Computed values

MACE-MPA-0 (machine-learned potential) run on BeP2 [P2_1/c], neutral H_i, in the beryllium-rich limit, using a cell of 24 atoms finished: formation energy = 0.86 eV
rev-vdW-DF2 run on Sn4Ge4SSe7 [Pm], neutral S-on-Se antisite (site 5 of 5), 32-atom cell, from the pure elements (remark: doubtful: it includes the strain energy of another functional's geometry) finished: formation energy = -0.22 eV
PBEsol run on Ta2IrGa3 [P63/mmc], neutral Ir vacancy, 36-atom cell, from the pure elements finished: formation energy = 1.74 eV
MACE-MPA-0 (machine-learned potential) run on PdZrF6 [R-3], neutral Pd interstitial, 32-atom cell, from the pure elements finished: formation energy = 2.26 eV
LDA run on CrZrB [P4/nmm], neutral Vac_Cr, 24 atoms per supercell, pure elements as reference (remark: doubtful: it includes the strain energy of another functional's geometry) finished: formation energy = 3.17 eV
r2SCAN run on InSrBa2O [P4/mmm], neutral Vac_In, 40 atoms per supercell, pure elements as reference (remark: doubtful) finished: formation energy = 1.83 eV
HSE06 run on CuH3NCl [I2_13], neutral N_Cl, 48 atoms per supercell, pure elements as reference (remark: doubtful: it includes the strain energy of another functional's geometry) finished: formation energy = 5.47 eV
HSE06 run on Zn4Y3Mg [R-3m], neutral Vac_Zn (8-fold site), 32 atoms per supercell, pure elements as reference (remark: doubtful: it includes the strain energy of another functional's geometry) finished: formation energy = 1.25 eV
AM05 run on GaAgBr2I2 [P1], neutral Ag_I (site 2 of 2), 30 atoms per supercell, pure elements as reference (remark: doubtful: it includes the strain energy of another functional's geometry) finished: formation energy = 1.98 eV
PBEsol run on Fe3LaSr2O9 [P-3m1], neutral Vac_Fe (site 2 of 2), 45 atoms per supercell, pure elements as reference finished: formation energy = 3.53 eV
PBEsol run on Ga4AuSr2Ge3 [P-4m2], neutral Xe_i, 40 atoms per supercell, pure elements as reference (remark: doubtful) finished: formation energy = 5.38 eV
r2SCAN run on Zr5Hf4Mg [P4/mmm], neutral N_i, 40 atoms per supercell, pure elements as reference (remark: doubtful) finished: formation energy = -4.11 eV
PBEsol run on Fe3MoHf2 [R-3m], neutral Mo_Fe, 24 atoms per supercell, pure elements as reference (remark: not the ground state) finished: formation energy = 0.73 eV
r2SCAN run on AlGa3La3 [P-1], neutral Al_Ga (next to 1 Al and 1 Ga), 28 atoms per supercell, pure elements as reference finished: formation energy = 0.57 eV
PET-OMat-S (machine-learned potential) run on Ti3TaAl2N2 [P3m1], neutral N interstitial, 32-atom cell, from the pure elements finished: formation energy = -0.95 eV
HSE06 run on GaInCaF6 [P312], neutral Li_i, 27 atoms per supercell, pure elements as reference finished: formation energy = -0.78 eV